Within MS-B86bl, BaGa<sub>2</sub>MgZn (I-4m2) (+2% uniaxial strain along [110], other dimensions held) is found to have a near-Fermi-level density of states (DOS, window half-width ≈ 0.2 eV) of 0.439 states/eV per atom. Within PBEsol, AuLiSb<sub>2</sub> (C2/m) (remark: doubtful: it relaxed to a cell whose proportions differ from the given one's by over 8%) is found to have a near-Fermi-level density of states (DOS, window half-width ≈ 0.2 eV) of 0.402 states/eV per atom, a mean magnitude of the group velocity on the Fermi surface of 7.112 10⁵ m/s, a modulus of rigidity (Hill average) of 22.19 GPa, an E<sub>Hill</sub> of 57.60 GPa, a ν (Hill average) of 0.298 and a speed of sound (longitudinal, polycrystalline) of 2.989 km s⁻¹. Pt2AuMg3 (P4/mmm) (at 3 GPa) was studied in PBEsol, where its near-Fermi-level density of states (DOS, window half-width ≈ 0.2 eV) equals 0.238 states/eV per atom. Within HSE06, LaPdIn2Si (Imm2) is found to have a near-Fermi-level density of states (DOS, window half-width ≈ 0.2 eV) of 0.197 states/eV per atom, a modulus of rigidity (Hill average) of 43.08 GPa, an E<sub>Hill</sub> of 110.2 GPa, a ν (Hill average) of 0.279, a speed of sound (longitudinal, polycrystalline) of 4.312 km s⁻¹ and a v<sub>t</sub> (polycrystal) of 2.387 km s⁻¹. Within PBEsol, AgAu<sub>2</sub>In (Pmm2) is found to have a near-Fermi-level density of states (DOS, window half-width ≈ 0.2 eV) of 0.332 states/eV per atom and a mean magnitude of the group velocity on the Fermi surface of 9.996 10⁵ m/s. Within mBEEF, AgAl<sub>4</sub>Mg (C2/m) (+2.4% biaxial strain in the (001) plane) is found to have a near-Fermi-level density of states (DOS, window half-width ≈ 0.2 eV) of 0.337 states/eV per atom, a strain energy per atom of 3.297 meV atom⁻¹ and an average in-plane normal stress (+ tensile, − compressive) of 0.818 GPa. Within PBEsol, Fe<sub>3</sub>Ti<sub>2</sub>Y (P4/mmm) is found to have a near-Fermi-level density of states (DOS, window half-width ≈ 0.2 eV) of 0.806 states/eV per atom, a modulus of rigidity (Hill average) of 64.21 GPa, an E<sub>Hill</sub> of 169.8 GPa, a C<sub>11</sub> of 301.1 GPa, a C<sub>12</sub> of 82.44 GPa and a C<sub>13</sub> of 95.19 GPa. Within MVS, PtRuNi2Si2 (P4mm, #99) is found to have a near-Fermi-level density of states (DOS, window half-width ≈ 0.2 eV) of 0.627 states/eV per atom. Within r2SCAN, NbPtAl2 (P4/mmm) (+1.5% uniaxial strain along [001]) is found to have a near-Fermi-level density of states (DOS, window half-width ≈ 0.2 eV) of 0.432 states/eV per atom, a mean magnitude of the group velocity on the Fermi surface of 4.601 10⁵ m/s and an applied uniaxial stress (σ > 0 for tension) of 0.206 GPa. Within LDA, Ag<sub>2</sub>P<sub>4</sub>Sr (I4/mmm) is found to have a near-Fermi-level density of states (DOS, window half-width ≈ 0.2 eV) of 0.368 states/eV per atom. Within MS-PBEl, AuPd<sub>3</sub>W<sub>2</sub> (Pmm2) is found to have a near-Fermi-level density of states (DOS, window half-width ≈ 0.2 eV) of 0.496 states/eV per atom. Within MS-PBEl, Sc2CoAg (P4/mmm) (at 6 GPa) is found to have a near-Fermi-level density of states (DOS, window half-width ≈ 0.2 eV) of 0.567 states/eV per atom, a mean magnitude of the group velocity on the Fermi surface of 5.108 10⁵ m/s, a degree of spin polarisation around E<sub>F</sub> of 16.79 % and a largest atomic spin magnetic moment of 1.251 Bohr magnetons. ZrAg2Ga (I4/mmm) was studied in r2SCAN, where its near-Fermi-level density of states (DOS, window half-width ≈ 0.2 eV) equals 0.498 states/eV per atom, its mean magnitude of the group velocity on the Fermi surface equals 4.721 10⁵ m/s, its directionally averaged bare plasma frequency equals 4.240 eV, its ω<sub>p</sub> (basal plane) equals 4.042 eV, its Drude plasma energy ħω_p along the c axis equals 4.610 eV and its direction-averaged resistivity scaling figure of merit (ρ<sub>0λ</sub>) equals 14.02 10⁻¹⁶ Ω m². Within HSE06, AuHf<sub>4</sub>Zn (Cmmm) is found to have a near-Fermi-level density of states (DOS, window half-width ≈ 0.2 eV) of 0.408 states/eV per atom. L12 TiCo3 (Pm-3m) (-1.2% biaxial strain in the (110) plane) was studied in MS-B86bl (remark: doubtful), where its near-Fermi-level density of states (DOS, window half-width ≈ 0.2 eV) equals 0.832 states/eV per atom, its mean magnitude of the group velocity on the Fermi surface equals 2.778 10⁵ m/s, its degree of spin polarisation around E<sub>F</sub> equals -91.30 %, its largest atomic spin magnetic moment equals 1.265 Bohr magnetons, its strain energy per atom equals 4.054 meV atom⁻¹ and its average in-plane normal stress (+ tensile, − compressive) equals -4.458 GPa. ZrNi2P2 (I4/mmm) was studied in r2SCAN+rVV10, where its near-Fermi-level density of states (DOS, window half-width ≈ 0.2 eV) equals 0.327 states/eV per atom.